DFT results

| Compound | System | Functional | Remark | Result |
|---|---|---|---|---|
| initially bare diamond(100), with symmetric dimers (2×1), after adsorbing 1.0 HF per nm² | in-plane supercell area: 1.01 nm2 | r2SCAN+rVV10 | r2SCAN+rVV10's magnetism here may be an artefact | mean atoms-in-molecules (AIM) charge by Bader partitioning for added F with C coordination number 1 -0.68 e; mean F-C bond distance for added F coordinated to 1 C 1.374 angstrom |
| GaN(10-10), with one NH2 on each top Ga and one H on each top N, after adsorbing 8.1 HF per nm² | 0.99 nm² cell | r2SCAN+rVV10 | - | mean atoms-in-molecules (AIM) charge by Bader partitioning for added F with Ga coordination number 1 -0.79 e; mean F-Ga bond distance for added F coordinated to 1 Ga 1.855 angstrom |